| Crystal | Symmetry | Case | Functional | Total magnetic moment per atom [μB per atom] | measured |
|---|---|---|---|---|---|
| LaFeO3 | P3m1 | - | GGA-PBE | 1.00 | LaFeO3 (orthorhombic perovskite, Pnma): saturation moment per atom 0.0088 μB (single crystal, in a saturating field, weak ferromagnetic moment of canted antiferromagnet) |
| CoCuAl2 | P4/mmm | - | GGA-PBEsol | 0.08 | - |
| FeB-type manganese monoboride | - | at 3 GPa | GGA-PBEsol | 0.88 | MnB (Pnma) at ambient pressure: saturation moment per atom 0.96 μB (extrapolated to 0 K) |
| antiperovskite CGaMn3 | - | - | GGA-PBEsol | 0.78 | saturation moment per atom 0.852 μB (cubic perovskite, ferromagnetic cubic phase) |